Calculations on the (010) surface of Ti3MoN2 (space group Imm2) (6.2 Å film) with PBEsol yield a surface formation energy of 2.12 J/m².

Calculations on the (1 1 1) surface plane of auricupride (Cu3Au) (11.0 Å film) with PBE yield a surface formation energy of 1.10 J/m².

With PBE+D3, we obtain for the MgGePAs (11-20) surface (space group R3m, no. 160) (8.0 Å film) (remark: doubtful: it includes the strain energy of another functional's geometry) a surface formation energy of 0.48 J/m².

With r²SCAN, we obtain for the ordered Sc0.5In0.5N (11-20) surface (space group P3m1, no. 156) (8.9 Å film) a surface formation energy of 1.62 J/m².

With MACE-MPA-0 (machine-learned potential), we obtain for the t-zirconium oxide (1 0 0) surface (3.6 Å film) a surface formation energy of 0.82 J/m². Measurements on ZrO2 (tetragonal, P42/nmc) find a mean surface energy of 0.9 J/m² (nanostructure, surface enthalpy, nanocrystalline samples, area from XRD crystallite size, oxide melt solution calorimetry).

Calculations on the InAlO3 (11-20) surface (space group R3m, no. 160) (11.4 Å film) with MACE-MPA-0 (machine-learned potential) yield a surface formation energy of 1.10 J/m².

Calculations on the ordered Bi2S1.5Te1.5 (0 1 0) surface (space group Cm, no. 8) (8.4 Å film) with PBEsol yield a surface formation energy of 0.41 J/m².

Calculations on the γ-TaNO (1 1 0) surface (11.1 Å film) with MACE-MPA-0 (machine-learned potential) yield a surface formation energy of 0.85 J/m².

Calculations on the (10-10) surface of Zr2CN (space group R-3m) (4.7 Å film) with r²SCAN (remark: doubtful: it includes the strain energy of another functional's geometry) yield a surface formation energy of 3.31 J/m².

With r²SCAN, we obtain for the Ga3P2As (11-20) surface (space group P3m1, no. 156) (7.8 Å film) (remark: doubtful: it includes the strain energy of another functional's geometry) a surface formation energy of 0.81 J/m².

With PBE, we obtain for the Te2As2S (0 1 0) surface (space group C2/m, no. 12) (5.8 Å film) a surface formation energy of 0.19 J/m².

With PET-OMat-S (machine-learned potential), we obtain for the ordered Zr0.5Ti0.5Si (0 1 0) surface (space group Pmn2_1, no. 31) (13.5 Å film) a surface formation energy of 2.21 J/m².

Calculations on the tetragonal platinum monosulfide (1 0 1) surface (12.2 Å film) with RPBE (remark: doubtful: it includes the strain energy of another functional's geometry) yield a surface formation energy of 0.61 J/m².

With RPBE, we obtain for the ordered Hf0.5Ti0.5Si (0 1 0) surface (space group Pmc2_1, no. 26) (15.3 Å film) (remark: doubtful: it includes the strain energy of another functional's geometry) a surface formation energy of 2.23 J/m².

With r²SCAN, we obtain for the (010) surface of TaW6 (space group Fmmm) (6.7 Å film) a surface formation energy of 3.50 J/m².

With PBEsol, we obtain for the InCu3O2 (1 0 0) surface (space group P2, no. 3) (13.7 Å film) (remark: doubtful: it includes the strain energy of another functional's geometry) a surface formation energy of 0.60 J/m².

Calculations on the (11-20) surface of GaVC2 (space group P3m1) (8.4 Å film) with revPBE (remark: doubtful: it includes the strain energy of another functional's geometry) yield a surface formation energy of 1.17 J/m².

Calculations on the N-melilite La2Si3N4O3 (1 0 0) surface (11.7 Å film) with PBEsol yield a surface formation energy of 2.28 J/m².

Calculations on the MnSbS2Br (0 1 0) surface (space group C2/m, no. 12) (7.6 Å film) with PBE (remark: doubtful: it includes the strain energy of another functional's geometry) yield a surface formation energy of 0.28 J/m².

Calculations on the CoGa3 (1 0 0) surface (space group P4_2/mnm, no. 136) (9.4 Å film) with PBE yield a surface formation energy of 1.45 J/m².

Calculations on the (11-20) surface of Co2NiSi6 (space group P-3m1) (5.6 Å film) with r²SCAN+rVV10 yield a surface formation energy of 2.08 J/m².

Calculations on the cubic scandium dodecaboride (0 0 1) surface (7.4 Å film) with PBEsol yield a surface formation energy of 4.05 J/m².

Calculations on the Ta2MoCo (1 1 0) surface (space group Fm-3m, no. 225) (6.7 Å film) with rev-vdW-DF2 (remark: doubtful: it includes the strain energy of another functional's geometry) yield a surface formation energy of 2.82 J/m².

With r²SCAN, we obtain for the (001) surface of Cr (space group Im-3m) (12.7 Å film) (remark: doubtful: it includes the strain energy of another functional's geometry) a surface formation energy of 1.15 J/m². In experiments on Cr (Im-3m), the mean surface energy is 2.3 J/m² (at the melting point).